{"formula": "Na3Ca3Sb2Bi", "sg": "P-62m, No. 189", "xc": "HSE06", "calculated band gap E_g [eV]": 1.16}
{"formula": "C8H14O4", "sg": "P1, No. 1", "case": "under biaxial strain of +0.5% in the (010) plane", "xc": "rVV10", "remark": "doubtful", "direction-averaged hole mass m_h (harmonic mean) [mₑ]": 4.809}
{"formula": "In3Sr7O2", "sg": "Cmmm, No. 65", "case": "uniaxially strained by +2% along [100]", "xc": "r²SCAN", "DOS near E_F (about ±0.4 eV) [states/eV per atom]": 0.423, "strain energy E_s [meV per atom]": 1.739, "uniaxial stress (+ tensile, − compressive) [GPa]": 1.005}
{"formula": "Co3Pt4Cu5", "sg": "P3m1", "case": "+1.5% uniaxial strain along [11-20], other dimensions held", "xc": "HSE06", "calculated band gap E_g [eV]": 0.00}